With r2SCAN, we obtain for zinc blende cadmium(II) oxide a mean phonon frequency of 256 cm⁻¹, a first-moment Debye temperature of 490 K, a largest phonon DOS gap of 159 cm⁻¹, a zero-point energy (ZPE) of 47.5 meV atom⁻¹ and a specific isochoric heat capacity c$_{v}$ at T = 298 K of 0.331 J/(g K). Experiment gives CdO (NaCl structure, Fm-3m) a Debye temperature of 255 K (diffraction, divalent-ion scattering factors, X-ray Debye-Waller factors).
Calculations on hole transport in Ag1 Ba1 F6 Ga1 in P312 with HSE06 + SOC (remark: The holes are so heavy that they may hop rather than move in bands, which the calculation assumes) yield a thermopower at 900 K for a doping level of 1e+18 cm⁻³ of 875 μV K⁻¹, a thermopower at 900 K for a doping level of 1e+19 cm⁻³ of 677 μV K⁻¹, a thermopower at 900 K for a doping level of 1e+20 cm⁻³ of 478 μV K⁻¹ and a thermopower at 900 K for a doping level of 1e+21 cm⁻³ of 278 μV K⁻¹.
With r²SCAN+U, we obtain for HfV2O6 in C2/m (at 300 K) a cutoff frequency for 50% of the phonon heat transport in 100 nm grains of 78 cm⁻¹ and a cutoff frequency for 90% of the phonon heat transport in 100 nm grains of 399 cm⁻¹.
With r2SCAN, we obtain for Bi1 Cu1 F6 in R$\bar{3}$ (remark: without LO-TO splitting) a highest optical phonon frequency at Γ of 488 cm⁻¹.
Calculations on CuGaSeS in Cc with r2SCAN yield a maximum e$_{33}$ over all directions of 0.13 C m⁻², a maximum longitudinal piezoelectric coefficient d$_{33}$* of 1.0 pC/N, a maximum piezoelectric strain constant in shear of 1.1 pC/N, a magnitude of d$_{h}$ of 0.9 pC/N, a maximum longitudinal piezoelectric voltage coefficient g$_{33}$* of 10.9 mV m/N and a largest electromechanical coupling k_t² of 0.1 %.
With r²SCAN+rVV10, we obtain for BaAl$_{2}$S$_{4}$ (barium thioaluminate) in Cccm an RMS atomic displacement (S, a axis, 298 K) of 0.096 Å, a b-axis RMS displacement of S at 298 K of 0.111 Å and a S c-axis RMS displacement at 298 K of 0.111 Å.
Calculations on Ca2 In1 Pd2 in C2/c with r2SCAN yield an electron–phonon mass-enhancement parameter λ of 0.17, a partial λ of the lowest three phonon branches relative to λ$_{tot}$ of 24 %, a SC transition temperature (Tc) of 0.00 K, an anisotropic superconducting transition temperature of 0.00 K, a phonon-enhanced Sommerfeld coefficient of 4.1 mJ/(K² mol of formula units) and a sum of the spin-up and spin-down DOS at the Fermi energy of 0.29 per eV per atom.
With HSE06, we obtain for C$_{10}$H$_{24}$CdCl$_{2}$N$_{4}$S$_{2}$ in P$\bar{1}$ an optical permittivity ε$_{opt}$ of 2.66, an index of refraction (n) of 1.63, a birefringence magnitude of 0.180, a sub-bandgap reflectance of 0.058 and an electronic contribution to the polarizability of 37.5 Å³ per formula unit.